Simulation summary

Compound & Space group & experiment & Method & Result \\
\hline
CaMn2C2 & Fddd & - & r2SCAN & mean atomic volume 12.1 Å³ per atom \\
K$_3$ErSi$_3$O$_8$(OH)$_2$ & Pnma & - & r2SCAN & electron density-of-states effective mass 0.48 m_0; N$_c$ at 300 K 8.5e+18 cm⁻³; energy offset of the second conduction band from the first 0.80 eV; hole eff. mass 13 m_0; m*$_{DOS}$,h 14 m_0; 300 K effective density of valence-band states N$_V$ 1.3e+21 cm⁻³ \\
calcium copper oxide CaCuO$_2$ & C2/m & CaCuO2 (P4/mmm): band gap 1.5 eV & HSE06 & calculated energy band gap 3.57 eV \\
C7H8FNO2S & P21/c & - & r2SCAN+rVV10 & splitting of the top two valence bands 0.00 eV \\
scandium tin arsenide Sc$_{10}$Sn$_3$As$_3$ & P$\bar{6}$2m & - & r2SCAN & mean atoms-in-molecules (AIM) charge on Sc 1.29 e; mean atoms-in-molecules (AIM) charge on Sn -2.24 e; mean atoms-in-molecules (AIM) charge on As -2.07 e \\
Y-Ag-Ga compound Y$_5$Ag$_2$Ga$_2$ & Cmce & - & r2SCAN & interband part of Im ε(ω) at a photon energy of 0.5 eV 57; interband part of Im ε(ω) at a photon energy of 0.75 eV 43; interband part of Im ε(ω) at a photon energy of 1 eV 37; interband part of Im ε(ω) at a photon energy of 1.25 eV 32; interband part of Im ε(ω) at a photon energy of 1.5 eV 21; interband part of Im ε(ω) at a photon energy of 2 eV 13 \\
copper magnesium iron oxide CuMg$_{14}$FeO$_{16}$ & P4/mmm & - & r2SCAN+U & net magnetic moment μ 0.12 Bohr magnetons per atom \\
Lu-Cu-Al compound LuCu$_3$Al$_2$ & Cmmm & - & r2SCAN & interband part of Im ε(ω) at a photon energy of 3 eV 14; interband part of Im ε(ω) at a photon energy of 5 eV 7.5 \\